Computed values

DFT-r2SCAN run on copper gallium oxide CuGaO2 [I-42d] finished: electronic density of states near the Fermi level (within about 0.2 eV) = 0.512 states/eV per atom
optB88-vdW run on Rh-Cu compound Rh2Cu3 [I4/mmm], at 4 GPa (remark: doubtful) finished: net magnetization = 0.12 Bohr magnetons per atom
optB88-vdW run on Nb-Pd compound NbPd2 [Immm], -3% biaxial strain parallel to (100) finished: calculated Eg = 0.00 eV
DFT-r2SCAN run on Rh-Sn compound RhSn2 [Fm-3m] finished: heat of formation = -0.41 eV per atom